formula & space group & theory & 450 nm reflectance [%] & 550 nm reflectance [%] & 633 nm reflectance [%] & 650 nm reflectance [%] \\
\hline
tetragonal CaLaBi & I4/mmm & r2SCAN+rVV10 & 41 & 37 & 36 & 36 \\
La4As3S & Cmmm & r2SCAN+rVV10 & 30 & 31 & 31 & 30 \\
monoclinic HfTi5C6 & C2/m & r2SCAN & 45 & 45 & 47 & 47 \\
Ba3Mg7Ge4 & C2/m & r2SCAN & 52 & 50 & 49 & 49 \\
orthorhombic YSc3Ir2 & Pmc21 & r2SCAN & 46 & 45 & 47 & 48 \\
VFeCoRu & Pmmm & r2SCAN & 59 & 59 & 59 & 59 \\
tetragonal Ti4PdPt & P4/mmm & r2SCAN & 56 & 62 & 62 & 61 \\
monoclinic Sr2PdAg2 & C2/m & r2SCAN & 46 & 55 & 53 & 54 \\
tetragonal Sr2Ag4ZnAl3 & P-4m2 & r2SCAN & 69 & 73 & 73 & 72 \\
tetragonal ZrRhCu2 & I-4m2 & r2SCAN & 55 & 57 & 55 & 55 \\
orthorhombic Ca6Al2Bi & Immm & r2SCAN & 54 & 51 & 48 & 49 \\
rhombohedral Sc8CP3Te4 & R-3m & r2SCAN & 36 & 34 & 34 & 34 \\
tetragonal VPd4Pt4 & I4/mmm & r2SCAN & 71 & 75 & 76 & 77 \\
tetragonal Ba2MgAu3Al4 & P-4m2 & r2SCAN & 49 & 59 & 59 & 60 \\
tetragonal HfTi2Nb & P4/mmm & r2SCAN & 48 & 47 & 53 & 55 \\
BaIr2B2 & Fddd & r2SCAN & 46 & 43 & 39 & 38 \\
orthorhombic BiNiTe & Pmn21 & r2SCAN & 57 & 59 & 57 & 57 \\
Mg2PtAu4 & I4/mmm & r2SCAN & 53 & 63 & 66 & 67 \\
ScCu5Zn2 & P4/mmm & r2SCAN & 46 & 46 & 64 & 67 \\
orthorhombic AgZn2Ga & Imm2 & r2SCAN & 79 & 79 & 81 & 81 \\
orthorhombic ScRu5Ga6 & Immm & r2SCAN & 47 & 48 & 51 & 51 \\
Ba3Sn4Bi & I4/mcm & r2SCAN & 45 & 46 & 47 & 48 \\
orthorhombic CeNi & Cmcm & r2SCAN & 55 & 54 & 57 & 57 \\
hexagonal Y3Pd2Sn3 & P-62m & r2SCAN & 47 & 47 & 57 & 58 \\
tetragonal YRhGe3 & I4mm & r2SCAN & 55 & 55 & 60 & 61 \\
cubic BaLaB12 & Fm-3m & r2SCAN & 28 & 28 & 20 & 18 \\
ZrTi2Rh3 & P4/mmm & r2SCAN & 45 & 49 & 55 & 56 \\
La2Mo2Si2C & C2/m & r2SCAN & 47 & 49 & 49 & 49 \\
monoclinic Mg4Ga2Al5 & P2/m & r2SCAN & 82 & 82 & 83 & 84 \\
YMg3Pd & P21/m & r2SCAN & 62 & 67 & 65 & 65 \\
Sc6RhPd5 & Cmmm & r2SCAN & 25 & 40 & 55 & 57 \\
orthorhombic NiRh4Ga3 & Pmmm & r2SCAN & 50 & 55 & 57 & 57 \\